DFT results

We ran rev-vdW-DF2 on Ta(HCl)(NH)Cl2 adsorbed on N-terminated ε-TaN(10-11) (remark: this method missed its lab check; some starts fell apart, so it may be short-lived) and found that its formation energy (reference phases: Ta(s), HCl(g), NH3(g), H2(g)) is -5.94 eV.
When the gas-phase dissociative electron attachment e⁻ + Ga(NMe2)3 → Ga(NMe2)2⁻ + NMe2 is calculated with B2GP-PLYP-D3(BJ)//ωB97X-D3(BJ) (remark: not checked against measurements), the thermodynamic energy threshold E_thr at 0 K is 1.64 eV.
When a Ga atom (with a share of the trapped electrons; neighbours O at 1.84, 1.85 and 1.87 Å; nearest metal In at 2.70 Å; 1.59 Å from the defect) at an O vacancy (charge 0; the missing O was bonded to 2 In and 1 Ga; nearest metals Ga at 1.6 Å, In at 1.7 Å, In at 2.2 Å, Zn at 2.7 Å and Ga at 2.7 Å) in a-In–Ga–Zn–O with cation ratio In:Ga:Zn = 1:3:2 is calculated with LAK on r2SCAN geometries (remark: such values missed their lab check; a learned potential made the glass), the ⁷¹Ga quadrupole coupling C_Q (eQV_zz/h) is -9.5 MHz and the quadrupolar asymmetry parameter ηQ is 0.65.
We ran LAK + Landauer transport on the bcc Mo(110) / 12.5 F atoms per nm² / bcc Mo(110) junction (listed from the bottom up, close-packed rows parallel) (remark: the same calculation in r2SCAN missed its lab check on sharp joins of pure metals; an idealized interface; a lower structure may exist) and found that its specific resistance is 1.42 fΩ m², its mean reflection coefficient for electrons is 61.3 % and its Landauer G/A is 0.4318 ×10¹⁵ S/m².
When the reaction [C2H6N]* + Ru(chd)(CO)3 → [C2H6N]Ru(chd)(CO)2* + CO (Ru(chd)(CO)3 = tricarbonyl(1,3-cyclohexadiene)ruthenium) at a full inhibitor layer of bis(dimethylamino)dimethylsilane (bound by SiMe2(NMe2)2 → SiC4H12N* + C2H6N*; 1.1 per nm²), less one molecule per cell, on clean TiN (100) facet (10 Pa gas pressure, 1.78 nm² cell) is calculated with transition-state theory on r2SCAN+rVV10 (remark: not checked against measurements; from a constrained structure, not a true saddle; with estimated vibrations), the log10 of the net rate per site in s⁻¹ at 150 °C, ignoring competing reactions is -14.5, the log10 of the net rate per site in s⁻¹ at 250 °C, ignoring competing reactions is -12.2 and the log10 of the net rate per site in s⁻¹ at 350 °C, ignoring competing reactions is -10.5.
We ran DFT-r2SCAN on an O atom (bonded to 1 In, 2 Ga and 1 Zn; to 1 In and 2 Ga without the defect; 2.86 Å from the defect) at interstitial H (charge -1; as H on metal; nearest metals Ga at 1.5 Å, Ga at 3.2 Å and In at 4.0 Å) in low-density amorphous InGaZnO4 (4.75 g/cm³) (remark: not checked against measurements; a learned potential made the glass; usually not the lowest form at this charge; without the cell's charged background, about 0.2 eV higher per unit of positive charge; with the core hole its sign may differ) and found that its O 1s binding energy shift without final-state effects, relative to the O average in the defect-free film is 0.65 eV and its ΔEB(O 1s, initial state) with respect to the same site in the defect-free cell is 0.14 eV.
We ran DFT-r2SCAN on interstitial H at the Σ9 (221)[1-10] symmetric tilt grain boundary in fluorite CoSi2 (solute coverage of 2.36 nm⁻²) and found that its minimum H–Co separation is 1.63 Å, its minimum H–Si separation is 1.94 Å, its net Bader charge of the H solute atom is -0.26 e and its expansion normal to the boundary relative to the clean boundary is 0.02 Å.
When a C atom (bonded to H, O and 2 C) of gaseous isopropoxodimethylaluminium (AlMe2(OiPr)) (isolated gas-phase molecule) is calculated with r2SCAN+rVV10, the d_C-H is 1.10 Å, the d_C-O is 1.42 Å and the d_C-C is 1.52 Å.